First-principles data

## Ga6Al2N7P [P3m1], As substituting for N (site 3 of 7), 3.57% As
r2SCAN+SOC results
D(E) averaged from about 0.4 eV below to about 0.4 eV above E_F: 0.036 states/eV per atom

## Pt3Ni5Ge3Si5 [Cm], Ru substitutional on Ni (next to 3 Ge, 3 Ni, 1 Pt and 3 Si), 1 in 10
HSE12 results
D(E) averaged from about 0.4 eV below to about 0.4 eV above E_F: 0.195 states/eV per atom

## Ni3Te2Se4 [C2/m]
r2SCAN+rVV10 results
remark: doubtful: it includes the strain energy of another functional's geometry
formation energy per atom: -0.28 eV atom⁻¹

## ZrAuZn2 [Fm-3m]
PET-OMAD-S (machine-learned potential) results
K_0: 128 GPa

## YNbSn(100) surface [P4/nmm], 4.2 Å film
r2SCAN+rVV10 results
specific surface energy: 1.72 J/m²

## Sn3Ge3Si [P1], neutral vacant Ge site (site 1 of 6), 42-atom cell
r2SCAN meta-GGA results
D(E) averaged from about 0.4 eV below to about 0.4 eV above E_F: 0.157 states/eV per atom

## Cr3Si [Pm-3n], In substituting for Si, 1 in 8
GGA-PBEsol results
D(E) averaged from about 0.4 eV below to about 0.4 eV above E_F: 0.698 states/eV per atom

## Au6CuAl2(001) surface [Fmmm], 12.4 Å film
r2SCAN meta-GGA results
average nearest-neighbour interatomic distance: 2.655 angstrom
extent of the slab's atomic coordinates along the surface normal: 10.38 angstrom
min. internuclear distance: 2.640 angstrom

## Ta2WN3 [P31m]
TASK results
remark: doubtful: the cell's symmetry or starting geometry may have kept it from a lower structure
D(E) averaged from about 0.4 eV below to about 0.4 eV above E_F: 0.456 states/eV per atom

## SnGe2 [I-4m2], (100) surface, 6.3 Å film, hydrogen-capped
HSE12+SOC results
remark: doubtful: this k-mesh is coarse for a metal
E_vac − E_CBM: 3.33 eV

## FeCo3Ge [Cmcm]
HSE03 results
computed band gap E_g: 0.00 eV

## ordered AgIn0.5Ga0.5Te2 [I-42m]
GGA-PBEsol results
formation energy per atom: -0.21 eV atom⁻¹

## Ti3Pd2(110) surface [P4/mmm], 8.0 Å film
r2SCAN meta-GGA results
remark: doubtful: two programs disagree under PBEsol
total magnetic moment per atom: 0.29 μB per atom

## Cd2ZnS2Te(11-20) surface [P3m1], 10.4 Å film
r2SCAN meta-GGA results
valence band maximum below the vacuum level: 5.44 eV

## Hf4NbMoC5N [P1]
r2SCAN meta-GGA results
ρ: 11.52 g/cm3
average nearest-neighbour interatomic distance: 2.220 angstrom
lattice constant a: 5.383 angstrom
length of lattice vector b: 5.495 angstrom
c-axis lattice parameter: 5.495 angstrom
average distance from N to its 6 nearest neighbors: 2.283 angstrom

## Fe3PtNi4 [I4/mmm]
GGA-PBEsol results
lattice constant a: 5.054 angstrom
c-axis lattice parameter: 7.171 angstrom

## YRhPtSi2 [P4/nmm], neutral vacant Y site, 40-atom cell, from the pure elements
SG4 results
remark: doubtful: it includes the strain energy of another functional's geometry
formation enthalpy: 4.75 eV

## Ru3Ir(100) surface [Imm2], 4.1 Å film
DFT-LDA results
WF: 4.60 eV

## CaMgF4, (001)-oriented film, about 8 Å thick (on the ordered crystal's own axes), with Br for the outermost F
HSEsol results
valence band maximum below the vacuum level: 7.94 eV

## LaHfAu2Ga2 [Amm2], neutral Hf antisite on the Ga site, 24-atom cell, from the pure elements
r2SCAN meta-GGA results
formation enthalpy: 2.01 eV

## yttrium disilicide (YSi2), (10-11)-oriented film, about 8 Å thick, with Ge for the outermost Si
HSE06 hybrid DFT results
remark: doubtful
D(E) averaged from about 0.2 eV below to about 0.2 eV above E_F: 0.276 states/eV per atom

## beta-selenious anhydride, Cr substitutional on Se (site 2 of 2), 1 in 8
GW (G₀W₀@r2SCAN) results
computed max. energy gap near E_F: 3.767 eV
computed energy gap between occupied and unoccupied states: 3.767 eV

## Hf4NbC5 [R-3m], P substitutional on C (site 3 of 3), 1 in 20
r2SCAN+D3(BJ) results
D(E) averaged from about 0.4 eV below to about 0.4 eV above E_F: 0.203 states/eV per atom

## Sr3SeTe2 [Immm], (001) surface, 13.8 Å film
GGA-PBEsol results
specific surface energy: 0.60 J/m²